Simulation summary

Formula  Symmetry  Method  Atomic volume [Å³ per atom]
Pb2ThO4  No. 135  r2SCAN+U  21.9
Bi2Pt2AuTe4  No. 12  r2SCAN+D4  26.3